compound  space group  case  theory  remark  result
As + Sr system (two neutral atoms in free space)  -  ΔE = E_pair − ΣE_atom, lowest electronic state identified  scalar-relativistic ωB97M-V  not checked against measurements  interaction energy (1.3 Å apart) 48.67 eV; interaction energy (1.4 Å apart) 32.86 eV; interaction energy (1.5 Å apart) 22.31 eV; interaction energy (1.6 Å apart) 15.24 eV; interaction energy (1.8 Å apart) 6.913 eV; interaction energy (2 Å apart) 2.679 eV
InGaZnO4 quenched into the amorphous state at 270 K ps⁻¹  -  In atom (neighbours O at 2.06, 2.07, 2.28, 2.29 and 2.40 Å; nearest metal Ga at 3.21 Å; 1.85 Å from the defect) at an O vacancy (charge +2; the missing O was bonded to 1 In, 1 Ga and 1 Zn; nearest metals In at 1.9 Å, Zn at 2.0 Å, Ga at 2.5 Å, Ga at 3.1 Å and Ga at 3.3 Å)  LAK on r2SCAN geometries  such values missed their lab check, which had only other elements; a learned potential made the glass  quadrupole coupling C_Q of ¹¹⁵In -320 MHz; field-gradient asymmetry η 0.52
bare ruthenium(0001)  -  inhibitor layer of 2,2,6,6-tetramethyl-3,5-heptanedione (enol) (bound by Hthd → C11H19O2* + ½ H2), 1.57 nm² supercell  optB88-vdW//r2SCAN+rVV10  r2SCAN+rVV10 missed its lab check on layers' densities and losses  reaction energy per added molecule (from 0 to 0.6 per nm²) -1.91 eV; reaction energy per added molecule (from 0.6 to 1.3 per nm²) -1.75 eV; reaction energy per added molecule (from 1.3 to 1.9 per nm²) -0.38 eV; reaction energy per added molecule (from 1.9 to 2.5 per nm²) 1.40 eV
clean Si(001)-2×1 at an in-plane strain of +1.5%  -  reaction GeH4(g) → GeH3* + H* (dissociative adsorption) at the two atoms of one dimer (bare Si and bare Si), 2.44 nm² surface cell  transition-state theory on HSE06-D3(BJ)//r2SCAN+rVV10  r2SCAN+rVV10 missed its lab check on barriers  log10 of the rate constant of crossing the barrier in s⁻¹ (from the adsorbed state, 800 °C) 10.7; log10 of the rate constant of crossing the barrier in s⁻¹ (from the adsorbed state, 1000 °C) 11.0
Al(NMe2)3 adsorbed on hydroxylated α-Al2O3(0001), with 15.3 bridging OH per nm²  -  molecular adsorption, coverage 0.73 nm⁻²  rev-vdW-DF2//r2SCAN+rVV10  not checked against measurements; counts from the monomer, though the vapour can be largely dimers  adsorption energy (negative if bound) -1.70 eV
surface reaction cyclo[C(CH3)(O)CHCHCHCH](a) → CH3C(O)CHCHCHCH(a) on the Ir(111) facet  -  -  harmonic transition-state theory on rev-vdW-DF2  this method missed its lab check on barriers  log10 of the forward rate constant in s⁻¹ (200 °C) 6.0; log10 of the forward rate constant in s⁻¹ (300 °C) 7.4; log10 of the forward rate constant in s⁻¹ (400 °C) 8.3; log10 of the backward rate constant in s⁻¹ (300 °C) 4.9
Ta substituting for one Al atom at a depth of 5.4 Å in Al-terminated Al3Ti(110)  -  -  r2SCAN+rVV10 on rescaled rev-vdW-DF2 geometries  the same calculation in rev-vdW-DF2 missed its lab check on pure metals  substitution energy (Ta taken from solid Ta, Al returned to solid Al) 1.33 eV
C6H6* + O* → cyclo[CCHCHCHCHCH]* + OH* on the Mo(321) surface  -  -  rev-vdW-DF2  not checked against measurements  reaction energy (each species adsorbed separately) 0.59 eV
baddeleyite-type hafnium oxide  -  lanthanum-vacancy pair (La_Hf–Va_O), charge +2, spin 1/2, on the O site with 3 Hf at a mean 2.08 Å, about C1 symmetry, nucleus: O with 2 Hf at 1.98 to 2.17 Å and 1 La at 2.40 Å, 2.39 Å from the atom with the most spin  HSE  -  isotropic ¹⁷O hyperfine coupling a -40.3 MHz; axial ¹⁷O hyperfine coupling b (A∥ = a + 2b) -38.9 MHz; quadrupole coupling eQVzz/h of ¹⁷O -4.04 MHz; field-gradient asymmetry η 0.67; net spin on the atom (in its Voronoi cell) 0.236 electrons; net s spin on the atom (in its PAW sphere) 0.007 electrons
initially unpassivated platinum (111) surface with oxygen adsorbed to an areal density of 11.2 atoms/nm²  -  removal of one surface atom as Pt(g), 0.80 nm² surface cell  RPBE//r2SCAN+rVV10  not checked against measurements; a rebuilt layer, which a real surface needn't reach; an upper bound; r2SCAN+rVV10's magnetism here may be an artefact  removal energy (at the easiest site found, with any ligands taken from the surface) 4.73 eV
a-Si3N4 surface bearing 4.3 NH2 groups and 4.3 NH groups per nm²  -  tetrakis(ethylmethylamido)hafnium adsorbed on a full inhibitor layer of acetylacetone (enol) (bound by Hacac + NH2* → C5H7O2* + NH3; 3.4 per nm²), 1.16 nm² supercell  transition-state theory on optB88-vdW//r2SCAN+rVV10  not checked against measurements; one patch of a glass that a learned potential made; the slab has a lower form; with estimated vibrations  log10 of the rate constant of molecular desorption in s⁻¹ (150 °C) 9.1; log10 of the rate constant of molecular desorption in s⁻¹ (250 °C) 11.6
CuAl2 (copper dialuminide)  I4/mcm  Ge impurity, Δμ_i ≤ 0 and vacancy E_f ≥ 0 as the only bounds on the rich limits, no limits from other compounds  RPBE on r2SCAN geometries  the same calculation in r2SCAN missed its lab check  equilibrium activation energy of diffusion by Al vacancies, from its most stable site (Cu-rich) 1.57 eV; equilibrium activation energy of diffusion by Al vacancies, from its most stable site (Al-rich) 1.80 eV
amorphous In-Ga-Zn-O (In:Ga:Zn = 1:2:1)  -  Ga atom (bonded to 4 O; 3.95 Å from the defect) at an O vacancy holding one H (charge -1; as H on metal; the missing O was bonded to 3 Ga; nearest metals In at 1.6 Å, Zn at 1.7 Å, In at 2.6 Å, Ga at 2.7 Å and Zn at 3.9 Å)  LAK on r2SCAN geometries  such values missed their lab check; a learned potential made the glass; metals trap two of the electrons, and in HSE06 such forms are almost never as stable as charge +1  quadrupole coupling C_Q of ⁷¹Ga -8.5 MHz
Si(NMe2)4 adsorbed on α-cristobalite SiO2(101) with 4.9 single silanols per nm²  -  molecular adsorption, coverage 0.61 nm⁻²  r2SCAN+rVV10  -  shortest hydrogen bond (O-H···N, from the surface's H to the acceptor) 1.65 Å; largest change in Si-N bond length on adsorption 0.041 Å; largest change in C-N bond length on adsorption 0.022 Å
AlMe2Cl adsorbed on bare monoclinic ZrO2(001)  -  molecular adsorption, coverage 0.93 nm⁻²  r2SCAN+rVV10  the surface is metastable, as it has a lower form; at best metastable, as a reacted form is lower in r2SCAN+rVV10; a bond of the surface opens  shortest bond from adsorbate Cl to surface Zr 2.56 Å; shortest bond from adsorbate Al to surface O 1.78 Å; largest change in Al-Cl bond length on adsorption 0.281 Å; largest change in Al-C bond length on adsorption 0.029 Å
reaction cyclo[CCCHCHCH]* → CCHCHCHC* on Mo/Si-terminated tetragonal MoSi2(110)  -  -  optB88-vdW//rev-vdW-DF2  the same calculation in rev-vdW-DF2 missed its lab check; a much lower path may exist  activation barrier from the adsorbed reactant 1.86 eV